Simulation summary

We ran DFT (r2SCAN) on Coᵢ in ordered Mg₀.₅Zn₀.₅O in #26 (chemically ordered alloy) and found that its QTAIM charge of the Co atom with the defect in the +2 charge state is 1.21 e, its QTAIM charge of the Co atom with the defect in the +1 charge state is 0.67 e and its QTAIM charge of the Co atom with the defect in the 0 charge state is 0.33 e.

We ran DFT (r2SCAN) on Co_Al in ordered AlSb₀.₁₂₅As₀.₈₇₅ in #216 (ordered alloy, 16e Wyckoff site, mixed As3Sb1 coordination shell, average bond length 2.49 Å) and found that its QTAIM charge of the Co atom with the defect in the 0 charge state is 0.42 e and its QTAIM charge of the Co atom with the defect in the -1 charge state is 0.49 e.